r2SCAN meta-GGA predicts that TaNbP2 (P-6m2) has a density of electronic states g(E) within roughly 0.2 eV on either side of the Fermi level of 0.585 states/eV per atom and a mean Fermi velocity ⟨vF⟩ of 3.560 10⁵ m/s.
r2SCAN meta-GGA predicts that Ti4W3IrSi8 (Pm) (ε_[010] = +2%, uniaxial) has an average volume per atom of 14.3 Å³/atom.